First-principles data

At the r2SCAN+rVV10 level, the Ir(111) surface carrying 1.3 adsorbed oxygen atoms per nm², with no termination before adsorption (A = 0.76 nm² per surface cell) shows a mean Bader atomic charge qB of added fcc-site O bonded to 3 neighboring Ir of -0.81 e and an average O-Ir bond length for added O at an fcc hollow site bonded to 3 Ir of 2.041 Å. At the r2SCAN+rVV10 level, initially bare Mo(211), after adsorbing 8.3 N per nm² (0.97 nm² cell) (remark: a rebuilt layer, which a real surface needn't reach; r2SCAN+rVV10's magnetism here may be an artefact) shows a ⟨q_Bader⟩, added N, CN_Mo = 3 of -1.25 e and a mean N-Mo bond distance for added N coordinated to 3 Mo of 1.977 Å. At the r2SCAN+rVV10 level, a rearranged form of fluorinated hexagonal La2O3(0001), with F, after replacing 0.8 O per nm² by 2 F each (A = 1.20 nm² per surface cell) shows an average net charge from Bader analysis per added F atom coordinated by 4 La and located over 0.6 Å lower than at least one of them of -0.81 e and an average F-La bond length for added F bonded to 4 La (at least one of them more than 0.6 Å above the F) of 2.560 Å. At the r2SCAN+rVV10 level, O adsorbed on clean InP(110), coverage 24.5 nm⁻² (A = 1.47 nm² per surface cell) (remark: a rebuilt layer, which a real surface needn't reach) shows a mean Bader charge of added O bonded to 1 In and 1 P of -1.47 e, a mean length of the O–In bonds of added O bonded to 1 In and 1 P of 2.080 Å and a ⟨d_O–P⟩ for added O with 1 In and 1 P neighbors of 1.538 Å. According to r2SCAN+rVV10, Ge(100)-(2×1), with one H on each dimer atom, after adsorbing 0.8 HF per nm² (1.28 nm² cell) (remark: a rebuilt layer, which a real surface needn't reach) has a ⟨q_Bader⟩, added F, CN_Ge = 1 of -0.73 e and a mean F-Ge bond distance for added F coordinated to 1 Ge of 1.762 Å. According to r2SCAN+rVV10, an otherwise bare amorphous HfO2 slab carrying 15.1 adsorbed HF per nm² (A = 1.20 nm² per surface cell) (remark: a rebuilt layer, which a real surface needn't reach; one patch of a glass that a learned potential made) has a ⟨q_Bader⟩, added F, CN_Hf = 2 of -0.77 e and a mean F-Hf bond distance for added F coordinated to 2 Hf of 2.162 Å. At the r2SCAN+rVV10 level, the clean rutile SnO2(110) surface after O → 2 F exchange at 4.7 O sites per nm² (A = 1.29 nm² per surface cell) (remark: sensitive to the slab's thickness) shows a ⟨q_Bader⟩, added F, CN_Sn = 1 of -0.70 e and a mean F-Sn bond distance for added F coordinated to 1 Sn of 1.901 Å. At the r2SCAN+rVV10 level, initially bare monoclinic WO3(001), after adsorbing 3.7 HCl per nm² (1.08 nm² cell) shows a ⟨q_Bader⟩, added H, CN_O = 1 of 0.64 e and a mean H-O bond distance for added H coordinated to 1 O of 1.004 Å. According to r2SCAN+rVV10, 4H-polytype SiC(000-1) with a single H on each top C atom, after it has adsorbed 24.4 O per nm² (A = 0.98 nm² per surface cell) (remark: a rebuilt layer, which a real surface needn't reach; on the hexagonally stacked one of this polytype's two terraces) has an average net charge from Bader analysis per added O atom coordinated by 2 Si and located over 0.6 Å lower than at least one of them of -1.68 e and an average O-Si bond length for added O bonded to 2 Si (at least one of them more than 0.6 Å above the O) of 1.649 Å.